First-principles data

At the PBEsol + Boltzmann transport with a constant mean free path level, Ba2BiSb2 [Immm] (r2SCAN structure, axes a < b < c) (remark: the same calculation in r2SCAN missed its lab check; without dispersion, so weakly bound layers or chains may lie too far apart; so anisotropic that a polycrystal's value can lie far from the mean) shows a Hall carrier density at 295 K from the absolute value of the average Hall coefficient of 0.570 ×10²² cm⁻³ and a Hall mobility per nm of mean free path at 295 K of 4.02 cm²/(V s).
At the DFT (LDA) level, polar orthorhombic (Pca21) ZrO2 with La on 12.5% of the cation sites, Si on 6.25% of the cation sites and compensating vacancies on 3.12% of the O sites (stress-free, one quasi-random Zr26La4Si2O62 cell) (remark: not checked against measurements; the polar phase is strongly distorted) shows an a-axis lattice parameter of 5.290 Å, a cell length b of 5.075 Å and a unit-cell edge c of 5.108 Å.
According to RPBE//r²SCAN+rVV10, the reaction N-Ti(NMe2)3* + NH3 → N-Ti(NH2)(NMe2)2* + HNMe2 (co-reactant's ligand exchange; following N-H* + Ti(NMe2)4 → N-Ti(NMe2)3* + HNMe2; the grafted Ti is bonded to one NH of the surface) on β-Si3N4(0001) substrate with reactive-site densities of 6.0 NH2/nm² and 6.0 NH/nm² (surface cell area 1.50 nm²) (remark: not checked against measurements) has an energy of adsorption before reaction, with negative values for bound states of 0.23 eV, a reaction energy with both reactants and products at infinite separation of -0.39 eV and an E_rxn with the gaseous product still adsorbed, relative to the separated reactants of 0.75 eV.
At the harmonic transition-state theory on RPBE//rev-vdW-DF2 level, the reaction SiCl3OCH3* → CH3O* + SiCl3* on Si-terminated NbSi2(10-12) (remark: DFT didn't follow the whole path) shows a log10 of the reverse rate constant in s⁻¹ at 300 °C, per site at unit coverages of 1.2 and a log10 of the reactive sticking probability at 300 °C of -15.8.
According to r²SCAN-D4//ωB97X-D3(BJ), the gas-phase dissociative ionization e⁻ + GaH(OMe)2 → Ga(OMe)2 + H⁺ + 2 e⁻ (remark: not checked against measurements) has a thermochemical threshold E_th(0 K) of 16.84 eV.
At the ωB97M-V//r²SCAN+rVV10 level, the etch step *Zr + *OH + HCl(g) → *Zr-Cl + H2O(g) (HCl turning OH into H2O; once the site has reacted with 1 HCl) on bare monoclinic ZrO2(-111) (1.33 nm² cell) (remark: not checked against measurements) shows an E(TS) − E(adsorbed state) of 0.06 eV, a transition-state energy relative to the separated reactants of -0.39 eV and a backward barrier from the adsorbed product state of 0.48 eV.
According to HSEsol, a Sb atom occupying a Ga lattice site (Sb_Ga) in α-GaN (ground-state structure at each charge state q) (remark: not checked against measurements) has a (+/0) CTL above the VBM of 2.76 eV, a dε(+1/0)/dP, referenced to the VBM of 8 meV/GPa and a d[E_C − ε(+1/0)]/dP of 29 meV/GPa.
At the r²SCAN+rVV10 level, AA-stacked bilayer WSe2 (parallel, AbA AbA) (biaxial strain ε = +2%, site order: bottom to top, uppercase = anion) (remark: not checked against measurements) shows a total energy minus that of the AbA BcB stacking sequence of 74.29 meV per unit cell and a perpendicular distance between facing atomic planes of neighbouring layers of 3.882 Å.